ωB97X-D3(BJ) run on gaseous YCl2(OtBu)⁺, doublet, cation of: (tert-butoxo)dichloroyttrium finished: Y–Cl distance (center to ligand) = 2.382 angstrom, distance between the yttrium and oxygen atoms = 2.187 angstrom, θ(Cl–Y–Cl) = 117 degrees, min ∠Cl-Y-O = 102 degrees, maximum bond angle θ(Cl-Y-O) = 104 degrees
HSE06 on r²SCAN geometries run on ordered In0.5Ga0.5As, recoiling In atom, single 10.9 eV PKA trajectory in CuAu-ordered zinc blende, 144-atom cell, T = 0 K, struck atom bonded to 4 As, kicked about 3° off [111] and 2° from the nearest bond, line passing 0.1 Å from the As atom 2.6 Å ahead (remark: not checked against measurements) finished: trajectory's peak potential energy above that of the defect-free crystal = 9.10 eV
r²SCAN run on bixbyite In2O3 [Ia-3], N on O's site next to Zr on In's site, in its lowest form at each charge (remark: the pair may not be bound; its two charges lie on unlike sites or axes; not checked against measurements) finished: E(+2/0) - E_VBM = 0.66 eV, pressure dependence of the (+2/0) level above EV, d(ET − EV)/dP = -11 meV/GPa, pressure coefficient of the depth of the (+2/0) charge transition level below the conduction band edge = 45 meV/GPa
r²SCAN run on interface-adjacent H interstitial at the coherent Al0.5Ga0.5N/GaN(0001) heterointerface, 2.7 Å into the GaN from interface 1, the Ga face, (0001), of GaN against Al0.5Ga0.5N, bonded to 1 N at charge +1, bonded to 3 Ga at charge -1, Fermi level at the VBM of GaN, against H2 molecules (remark: one site in one model; its depth differs with its charge; not checked against measurements) finished: defect formation energy in charge state -1 = 4.40 eV
RPBE on rescaled r²SCAN geometries run on zirconium trialuminide (Al3Zr) [I4/mmm], free-standing 1.15 nm diameter [100] nanowire, D0₂₃ structure, 24 atoms per repeat unit, composition Al18Zr6 (remark: functionals differ widely on its moments) finished: density of states at the Fermi level = 0.703 states/(eV atom)
r²SCAN+rVV10 run on Si2N2O glass, reaction Si-O + H2S → Si-SH + H-O of one molecule with one Si-O bond, reactant complex at a single typical site: bond length 1.64 Å, Si under attack with 1 O and 3 N neighbors, departing O with 2 Si neighbors and a bond angle of 133° (remark: a learned potential made the glass; other bonds change too) finished: Si···O separation of the attacked centre and the leaving atom = 1.62 angstrom, Si(attacked)–S(molecule) distance = 3.61 angstrom, distance of the transferred hydrogen atom from the molecule's sulfur atom = 1.35 angstrom, O(leaving)–H(transferred) distance = 2.37 angstrom
HSE06 on r²SCAN geometries run on amorphous In-Ga-Zn oxide (In:Ga:Zn = 2:3:1), In atom (bonded to 5 O at 2.07 to 2.17 Å), defect-free, quenched sample 6 (remark: such values missed their lab check, which had only other elements; a learned potential made the glass) finished: indium-115 quadrupolar coupling C_Q = 293 MHz
HSE06 run on diamond-cubic germanium, P_{Ge}-Bi_{Ge}, spin-polarized, total moment 0 μB at charge state +2 and 1 μB at charge state +1 (remark: one charge is never the lowest (negative U); the pair isn't bound at some charges) finished: E(+2/+1) - E_VBM = 0.33 eV, E_CBM - E(+2/+1) = 0.47 eV
PBEsol at r²SCAN's lattice run on monoclinic HfO2 [P21/c], Si on Hf's site next to a vacancy of Hf, charge -3, C1 symmetry, local vibrational mode: the 2nd highest of 3, mainly a stretch of O-Si (remark: its lab check passed, but had no case like this) finished: harmonic frequency = 998 cm^-1
r²SCAN ΔSCF run on amorphous gallium zinc oxide with an atomic Ga:Zn ratio of 1:1, O atom (of a hydroxyl; neighbours Ga at 1.92 Å (which has 4 O), Ga at 1.95 Å (4 O); H at 0.974 Å; 0.97 Å from the defect) at an O vacancy holding two H (charge +2; as one H on metal and a hydroxyl; the missing O was bonded to 2 Ga and 1 Zn; nearest metals Ga at 1.9 Å, Ga at 1.9 Å, Ga at 3.5 Å, Zn at 3.8 Å and Ga at 3.8 Å) (remark: a learned potential made the glass; includes a lasting rearrangement of the glass; without the cell's charged background, about 0.2 eV higher per unit of positive charge) finished: EB(O 1s) − ⟨EB(O 1s, defect-free film)⟩ = 1.88 eV
RPBE//rev-vdW-DF2 run on RuCl2(CO)3 adsorbed on Ru(0001) precovered with 7.9 O per nm², 1.02 nm² cell (remark: the same calculation in rev-vdW-DF2 missed its lab check on clean surfaces; an adsorbed state may be short-lived; it may split as it lands) finished: adsorption energy relative to that on the clean surface (positive = destabilized) = 2.36 eV
r²SCAN-D4/SMD//B3LYP-D4 run on aqueous oxidation of the Si-Ge bond of SiH2-Ge on an edge of a ten-atom cage cut from silicon and capped with H, as on a (100) face, with Si elsewhere (a cluster model of SiGe) by HO2⁻, microsolvated by 3 additional H2O, c(etchant) = 1 mol/L, oxidation in multiple steps (remark: this method missed its lab check; the change with temperature is unreliable; ωB97M-V's barriers for Ge and SiGe are far above those from measured etch rates) finished: base-10 logarithm of the per-bond Eyring rate in s⁻¹ at 80 °C and an etchant concentration of 1 mol L⁻¹ = 5.8
DD-PBE0 on HSE06 geometries run on zinc blende Si0.5Ge0.5 [F-43m], H_{i}-Ga_{Si}, an ordered alloy, charge -1, spin 1/2, about Cs symmetry, nucleus: Ga with 4 Ge at 2.40 to 2.41 Å, part of the defect, 4.36 Å from the atom with the most spin (remark: this charge is never the stable one; probably depends on the cell's size) finished: net spin within the atom's Voronoi cell = 0.006 electrons
harmonic transition-state theory on optB88-vdW//rev-vdW-DF2 run on I loss from adsorbed AlI3 to give AlI2* and I* on the Al/Rh termination of RhAl(110) after preadsorption of 3.0 CH2CHCH2/nm², lateral cell area: 1.01 nm² (remark: the same calculation in rev-vdW-DF2 missed its lab check on clean surfaces' barriers; no saddle, and the path may rise further; may be too fast, as any rise to the separated fragments isn't counted) finished: decadic logarithm of the forward rate coefficient in s⁻¹ at 200 °C = 4.1, decadic logarithm of the forward rate coefficient in s⁻¹ at 300 °C = 5.6, decadic logarithm of the forward rate coefficient in s⁻¹ at 400 °C = 6.6, log10 of the reactive sticking coefficient at 300 °C, neglecting site blocking by the layer = 0.0
HSE06 ΔSCF on r²SCAN geometries run on wurtzite gallium(III) nitride, Mo_{i}, charge +4, atom: N with 1 Mo at 1.75 Å and 3 Ga at 2.03 to 2.21 Å, 1.8 Å from the defect (remark: such values missed their lab check) finished: N 1s binding energy shift with respect to the pristine bulk = 2.93 eV
r²SCAN+rVV10 run on isolated Au adatom on Ag(111) under 3% biaxial compressive strain (remark: this method missed its lab check on metal adatoms) finished: adatom adsorption energy, E_ads = E(slab+atom) − E(slab) − E(atom) = -2.943 eV
HSE06 on r²SCAN+rVV10 geometries run on Be+Ti co-substituted rocksalt GaN (cation-site fractions: 4.17% Be, 4.17% Ti), unstressed, disorder represented by a single Ga44Be2Ti2N48 quasirandom cell (remark: the same calculation in r2SCAN+rVV10 missed its lab check) finished: relative energy with respect to the wurtzite phase = 882.5 meV per formula unit
r²SCAN run on Al3Ru2 [I4/mmm], free-standing 1.09 nm thick (110) film, 5-layer slab at 300 K, current in the [1-1-1] direction (remark: not checked against measurements) finished: ballistic-limit G/W (chemical potential shift Δμ = -0.2 eV) = 4.13 G₀/nm, ballistic-limit G/W (chemical potential shift Δμ = -0.1 eV) = 4.64 G₀/nm, ballistic-limit G/W (chemical potential shift Δμ = +0.1 eV) = 5.18 G₀/nm, ballistic-limit G/W (chemical potential shift Δμ = +0.2 eV) = 5.39 G₀/nm
PW6B95-D3(BJ)//ωB97X-D3(BJ) run on the gas-phase ligand exchange HfCl4 + In(CH3)3 → Hf(CH3)Cl3 + In(CH3)2Cl (remark: not checked against measurements) finished: H(products) − H(reactants) at 298 K = 21.2 kJ/mol
PBE0-D3(BJ)/SMD//B3LYP-D4 run on the aqueous reaction SiHF2(SiH3) + NH2OH → SiF2(ONH2)(SiH3) + H2, undissociated molecules at 1 mol/L in pure water, no explicit solvent (remark: checked against only a few measurements) finished: free-energy change ΔG from reactants to products at 25 °C = -70.0 kJ/mol
LAK on r²SCAN geometries run on amorphous In-Zn oxide (In:Zn = 2:1), O atom (bonded to 4 In; 2.58 Å from the defect) at an O vacancy holding two H (charge 0; as two H on metals; the missing O was bonded to 4 In; nearest metals In at 1.9 Å, In at 2.1 Å, In at 2.4 Å, In at 2.6 Å and In at 3.4 Å) (remark: such values missed their lab check; a learned potential made the glass) finished: ¹⁷O NMR quadrupolar coupling parameter C_Q = 1.70 MHz
ωB97M-V/SMD//B3LYP-D4 with no outer waters run on [In(CN)(H2O)5]²⁺(aq), octahedral, singlet, ligand bound by 1 C; ligand, in any protonation state: cyanide finished: In–C(ligand) Wiberg bond index = 0.66, WBI_min(In–OH2) = 0.29, WBI_max(In–OH₂) = 0.30
rev-vdW-DF2 run on Si2H6 adsorbed on Si-terminated Mo3Si(110) precovered with 14.8 F per nm², 1.35 nm² cell (remark: the surface itself rearranges; the layer rearranges into a lower form than its reference; it may split as it lands; may include a further rebuilding of the surface) finished: Si–H bond distance in the adsorbate = 1.49 angstrom, intra-adsorbate Si–Si bond length = 2.35 angstrom
r²SCAN with half a core hole run on amorphous 2:1:1 indium-gallium-zinc oxide, O atom (neighbours Ga at 1.80 Å (which has 4 O), Zn at 2.07 Å (5 O), In at 2.12 Å (5 O)), non-defective cell, melt-quench realization 6, spectrum broadened by 1 eV, photon energies calibrated using the experimental ZnO peak (remark: such values missed their lab check; a learned potential made the glass) finished: onset energy of the oxygen K-edge NEXAFS spectrum at the 0.25 Mb level = 531.76 eV, E_centroid (O K-edge XAS, 528–548 eV) = 538.55 eV, energy of the 1st of 2 peaks in the oxygen K-edge X-ray absorption spectrum = 534.6 eV, E_peak (O K-edge XAS, 2nd of 2 peaks) = 538.1 eV
B3LYP-D4/C-PCM run on the aqueous cleavage of the Si-H bond of Si(SiH3)2F-H (a cluster model of silicon) by water (helped by NH3), 3 further explicit waters, etchant at 1 mol/L, associative path (remark: this method missed its lab check) finished: Gibbs free energy increase at 25 °C between the two points that define the ωB97M-V barrier = 58.2 kJ/mol
ωB97X-D3(BJ) run on the gas-phase protolysis Sc(OH)2Br + H2O → Sc(OH)3 + HBr (remark: a structure keeps a stray imaginary mode) finished: r_Sc–O (new bond in product 1) = 1.88 angstrom, Mayer bond index for the Sc-O bond formed in the first product = 0.91, Sc Hirshfeld charge (first product) = 0.85 e
PBEsol on r²SCAN geometries run on AlIr [Pm-3m], Pt diffusing by the vacancy mechanism, Ir-site substitutional–vacancy pair, vacancy also on the Ir site (remark: the same calculation in r2SCAN missed its lab check; an upper bound) finished: diffusion activation energy at constant vacancy concentration = 4.55 eV
r²SCAN+rVV10 run on As2Se3 glass, one H2O molecule, lowest-energy interstitial site of one cell, centre 2.62 Å from the nearest pristine host atom, shortest contact with the host H···Se 2.44 Å (remark: not checked against measurements; a learned potential made the glass) finished: solution energy E_sol (gas-phase reference, negative = bound) = -0.51 eV, zero-point correction to the dissolution energy = 0.06 eV
G0W0@ωB97X-D3(BJ)//ωB97X-D3(BJ) run on gaseous Pb(OH)2, name: dihydroxolead finished: binding energy of the occupied level numbered 1 from the HOMO, degenerate sets counted once = 10.1 eV
ωB97M-V with measured sublimation enthalpies and rev-vdW-DF2's formation energy of the solid run on reaction Ru(acac)3(g) + Al(CH3)3(g) → RuAl(s) + Hacac(g) + 2 CH3CCC(CH3)O(g) + 3/2 HCHO(g) + 3/2 CH4(g) + 1/2 H2O(g), Hacac: acetylacetone (enol), acac: acetylacetonate (remark: this method missed its lab check) finished: ΔH_rxn(298 K) = 2.95 eV
HSE06 on r²SCAN+rVV10 geometries run on polar orthorhombic (Pca21) Hf0.5Zr0.5O2 with Y on 12.5% of the cation sites and Mo on 6.25% of the cation sites, stress-free, one Hf13Zr13Y4Mo2O64 SQS, homogeneous ferroelectric reversal, oxygen shifting across the cation planes via the Pbcm phase finished: theoretical band gap (at the transition state) = 2.4 eV
DD-RSH-CAM run on ferroelectric LN, Mo_{i} (remark: a lower state may be missing; an unsure finite-size correction; a charge may not be stable; the guest may have taken a host atom's site; this method missed its lab check on levels) finished: emission linewidth at 300 K for hole capture by the +5 charge state = 0.85 eV